First-principles data

Compound, Space group, System, Functional, E_f [eV per atom], observed
EuCo2P2, I4/mmm, -, r2SCAN, -0.91, -
lead hafnate (PbHfO3), Pnma, -, r2SCAN, -2.67, -
YbAuPb, F-43m, -, PBE, -0.56, -
KBeH3, Pnma, -, r²SCAN+rVV10, -0.32, -
U4SeS, P-6m2, -, r2SCAN, -1.04, -
MnTiF5, P-1, -, r2SCAN, -3.29, -
RbCuHfTe3, Cmcm, no spin, PBE, -0.76, -
Li2BaSiTe4, I-42m, -, PBE, -0.90, -
SrCa2Ti3N6, C2/m, -, r2SCAN, -1.50, -
beta-molybdenum disilicide, P6222, -, PBE, -0.47, MoSi2 (I4/mmm): formation enthalpy -31 kcal/mol (298 K)
magnesium indium selenide (MgIn2Se4), R-3m, -, r²SCAN+rVV10, -0.92, -
LiMn5Au3, C2, -, r2SCAN, -0.34, -
Ca4Ni3C5, C2/m, -, r2SCAN, 0.07, -
Zr4Rh4Si7, I4/mmm, -, r2SCAN, -0.96, -
RbTlH2, Cmcm, -, r2SCAN, -0.08, -
Ba2BiScO6, R-3, -, PBE, -2.41, -